Crystal & Space group & System & Theory & Remark & Result & measured \\
\hline
MgZnSe2 & P3m1 & - & PBE0 & - & calculated maximum gap around the Fermi energy 3.287 eV; calculated E_gap (HOMO-LUMO) 3.287 eV & - \\
indium gallium antimonide (In4GaSb5) & Imm2 & (100)-oriented surface, 4.6-Å-thick slab & PET-MAD-S 1.6 (machine-learned potential) & - & surface energy σ 0.4 J/m2 & - \\
tungsten molybdenum selenide (WMoSe4) & P-6m2 & tungsten-site vanadium, 1 out of 4 & GGA-PBE & doubtful: it includes the strain energy of another functional's geometry & substitution energy -0.3 eV & - \\
scandium aluminum gallium oxide (Sc2AlGaO6) & R3 & - & GGA-PBEsol & - & ΔH_mix relative to Sc3GaO6 (R3) and Al3GaO6 (R3) 16.24 meV/atom & - \\
titanium molybdenum carbide (TiMoC) & P3m1 & - & PET-OMAD-S (machine-learned potential) & - & lowest zone-centre optic mode frequency (negative when imaginary) 183.1 1/cm & - \\
D019 WCo3 & - & (0001)-oriented surface, 8.2-Å-thick slab & AM05 & doubtful: it includes the strain energy of another functional's geometry & surface energy σ 3.4 J/m2 & - \\
Hf3SSe5 & R3 & isolated sheet, 1L & rSCAN & doubtful: it includes the strain energy of another functional's geometry & formation energy per atom -1.6 eV per atom & - \\
InAlP2 & P3m1 & Pb substituting for In, 11.1% Pb & GGA-PBEsol & doubtful & net spin magnetisation per cell 0.498 μB; largest local spin magnetic moment μ_spin 0.053 μB & - \\
Sr2HfZrS5O & Cm & - & MACE-MPA-0 (machine-learned potential) & - & ω_max(Γ) of the simulation cell 539.5 1/cm & - \\
hafnium cobalt copper germanide (Hf2CoCuGe2) & R3m & - & GGA-PBEsol & - & bulk modulus 149 GPa & - \\
titanium vanadium silicide (TiVSi2) & Immm & (100)-oriented surface, 5.1-Å-thick slab & RPBE & - & DOS within ~0.2 eV of EF 0.741 states/eV per atom & - \\
Li2AgBi intermetallic & F-43m & - & AM05 & - & DOS within ~0.4 eV of EF 0.094 states/eV per atom & - \\
strontium copper antimonide (SrCu2Sb2) & P4/nmm & - & r2SCAN+D3(BJ) & - & DOS within ~0.4 eV of EF 0.266 states/eV per atom & - \\
B2 MgSc & Pm-3m & (110)-oriented surface, 10.1-Å-thick slab & GGA-PBEsol & - & work function φ 3.8 eV & - \\
HfTiO4 & Pmma & - & r²SCAN & - & lattice constant a 3.894 Å; cell length b 3.882 Å; lattice parameter c 10.04 Å; ρ 6.356 g/cm³; mean nearest-neighbor separation 1.983 Å; shortest nearest-neighbor distance 1.947 Å & HfTiO4 (Pbcn): density 7.21 g/cm³ \\
iridium & - & - & GGA-PBEsol & - & DOS within ~0.2 eV of EF 0.892 states/eV per atom; average Fermi velocity 8.094 10⁵ m/s & - \\